At the perturbation theory (r²SCAN) level, lakargiite (CaZrO₃) shows an ε∞ (AMSET input) of 4.3.
According to DFT-r2SCAN, Ag₂TeS₃ [Cc] has a computed band gap of 1.58 eV.
At the r²SCAN+rVV10 level, HgCd₂Te₃ [Cc] shows an enthalpy of formation of -0.39 eV per atom.
According to r²SCAN+rVV10, Na₂PdS₂ [Cmc2₁] has a lattice thermal conductivity along the most conductive direction at 300 K (BTE, r2SCAN) of 6.04 W/(m K).
At the DFT-r2SCAN level, YPt₂Ge [Pnma] shows a total magnetic moment per atom of 0.00 μB/atom.
At the anisotropic Eliashberg theory in r²SCAN level, SrPdIn₄ [Cmcm] shows an anisotropic Eliashberg Tc with the r2SCAN functional (incl. SOC correction, if any) of 0.3 K.
According to Boltzmann equation in the hybrid HSE06+D3, Ge₂Te₃ [C2/m] (temperature: 300) (remark: relaxed again to an a axis 11% shorter than its try's) has an orientationally averaged κph at T = 300 K from the BTE with HSE06 force constants of 0.71 W/(m K), a HSE06 lattice thermal conductivity along the least conductive direction at 300 K of 0.44 W/(m K), a ratio of the largest to the smallest principal lattice thermal conductivity at 300 K calculated with the HSE06 hybrid functional of 2.1, a mode-averaged phonon linewidth normalized by frequency at 300 K with the HSE06 hybrid functional of 2.4 % and a relative coherence contribution to the lattice thermal conductivity at 300 K (BTE, HSE06) of 12.29 %.
At the DFT-r2SCAN level, AgCuAl₂S₄ [I4̄] (temperature: 300) shows a c-axis phonon thermal conductivity κph at T = 300 K (Boltzmann transport equation, r²SCAN meta-GGA) of 1.78 W/(m K).
According to DFT-r2SCAN, GdCuS₂ [P2₁/c] has a mass per unit volume of 6.24 g cm⁻³, an energy relative to the most stable decomposition products of -24 meV/atom and a cohesive energy (E_coh) of 5.05 eV per atom.
According to DFT-r2SCAN, Sc₃AlO₆ [R3̄] has a highest directional κL at 300 K (r2SCAN) of 18.21 W/(m K).
At the the Boltzmann equation for a metal (r²SCAN, scaled by Ziman's formula, with PBEsol's spin-orbit correction) level, Rh₃Te₂ [Cmcm] shows a phonon contribution to the resistivity at 77 K from Ziman's formula with the r2SCAN functional and any spin-orbit coupling (SOC) correction of 10.92 μΩ cm.
At the r²SCANh level, ZnSn(BO₃)₂ [R3̄] shows a static dielectric constant κ of 9.4.